First-principles data

* Li6SnWS8 [P-42m]: PBE bulk modulus K 9 GPa